Calculated properties

formula, space group, case, method, result
GdPaO4, R-3m, transition: Néel, HSE06 fit to orders, Curie-Weiss temperature by the fit to orders in HSE06 -4 K
Mo2SiO7, P1, -, r2SCAN+rVV10, density 4.41 g/cm³; energy above competing phases 47 meV/atom; cohesive energy 6.04 eV/atom; states at Fermi level 0.19 per eV per atom
K2SeI6, I4/m, -, HSE06, computed band gap 1.8 eV
Mo9Ge, P2_1/m, -, r2SCAN, formation energy 0.0 eV per atom
orthorhombic CaNbO3, -, -, PBEsol, bulk modulus 176 GPa
lithium superoxide (LiO2), Pbca, -, r2SCAN, formation energy -1.0 eV per atom
Nb3Mn3Si2B, P-62m, "double counting: fixed, bands: pbesol, kelvin: 600", "PBEsol+DMFT at 600 K with a fixed double counting, paramagnetic", "paramagnet's gap by DMFT 0.0 eV; mass enhancement by DMFT 1.90; electronic heat capacity coefficient γ by DMFT, per formula unit 26.4 mJ/(mol K²); paramagnet's largest lasting local moment along one axis by DMFT 0.80 μB; largest instantaneous local moment along one axis by DMFT 2.20 μB"
BiSbS3, Pnma, no spin, r2SCAN+rVV10, formation energy -0.4 eV per atom